Computed values

r2SCAN+rVV10 run on hydrogenated amorphous silicon carbide (SiC:H) with 42% H (modelled as Si40C44H60), one CH4 molecule, at one cell's lowest site, centred 2.69 Å from the nearest atom of the undisturbed glass, closest contact H to H 2.19 Å, at rest (remark: the glass is a bond-switching model) finished: harmonic wavenumber of the guest with the glass held still (7th highest mode) = 1310 cm-1, harmonic wavenumber of the guest with the glass held still (8th highest mode) = 1310 cm-1, harmonic wavenumber of the guest with the glass held still (9th highest mode) = 1300 cm-1, harmonic wavenumber of the guest with the glass held still (10th highest mode) = 220 cm-1, harmonic wavenumber of the guest with the glass held still (11th highest mode) = 150 cm-1, harmonic wavenumber of the guest with the glass held still (12th highest mode) = 130 cm-1
r2SCAN+rVV10 run on Si28B6P4O75 model of BPSG with three B and two P for every 14 Si, one HF molecule, at rest in the deepest energy well of a single cell, centered 2.1 Å from the closest atom of the undisturbed matrix, with a closest contact of 1.39 Å between H and O (remark: the glass is a bond-switching model; for the intact gas, which may also react with the glass) finished: harmonic wavenumber of the guest with the glass held still (highest mode) = 2650 cm-1, harmonic wavenumber of the guest with the glass held still (2nd highest mode) = 990 cm-1, harmonic wavenumber of the guest with the glass held still (3rd highest mode) = 950 cm-1, harmonic wavenumber of the guest with the glass held still (4th highest mode) = 340 cm-1, harmonic wavenumber of the guest with the glass held still (5th highest mode) = 190 cm-1, harmonic wavenumber of the guest with the glass held still (6th highest mode) = 170 cm-1
r2SCAN+rVV10 run on a-SiCN:H with 21 at.% H (modeled as Si46N32C26H28), one Ne atom, TS, one cell's bottleneck, 8 Si/4 C/4 N ring, center 1.64 Å from nearest pristine-glass atom, min. contact 1.97 Å (Ne–H) (remark: the glass is a bond-switching model; the top is approximate, as no saddle converged) finished: harmonic wavenumber of the guest with the glass held still (highest mode) = 300 cm-1, harmonic wavenumber of the guest with the glass held still (2nd highest mode) = 140 cm-1
r2SCAN+rVV10 run on non-crystalline SiOCN with 11 atom % H (represented by Si40O40N18C10H14), one CO molecule, at the transition state in one cell's bottleneck window, ringed by 7 silicon, 2 nitrogen and 5 oxygen atoms, centered 1.76 Å from the nearest atom of the unperturbed matrix, closest approach 2.35 Å between carbon and oxygen (remark: the glass is a bond-switching model; for the intact gas, which may also react with the glass) finished: harmonic wavenumber of the guest with the glass held still (highest mode) = 2130 cm-1, harmonic wavenumber of the guest with the glass held still (2nd highest mode) = 350 cm-1, harmonic wavenumber of the guest with the glass held still (3rd highest mode) = 340 cm-1, harmonic wavenumber of the guest with the glass held still (4th highest mode) = 240 cm-1, harmonic wavenumber of the guest with the glass held still (5th highest mode) = 180 cm-1